First-principles data

[ωB97M-V/SMD//B3LYP-D4 with 12 explicit outer waters and a learned potential's vibrations] aqueous conversion of [Fe(CN)2(H2O)4] (octahedral, quintet, ligand bound by 2 C) to [Fe(CN)2(H2O)3] (trigonal bipyramidal, quintet, ligand bound by 2 C), balanced by liquid water; ligand, in any protonation state: cyanide (remark: not checked against measurements; unsure by about 10 kJ/mol): standard ΔG at 25 °C = 21.0 kJ/mol
[r2SCAN-D4/SMD//B3LYP-D4 with no outer waters] aqueous conversion of [Ga(C2H2O2S)(H2O)4]⁺ (octahedral, singlet, ligand bound by 1 carboxyl O and 1 thiol S) to [Ga(C2H2O2S)(H2O)3]⁺ (trigonal bipyramidal, singlet, ligand bound by 1 carboxyl O and 1 thiol S), balanced by liquid water; ligand, in any protonation state: thioglycolate (remark: not checked against measurements): standard ΔG at 25 °C = 8.4 kJ/mol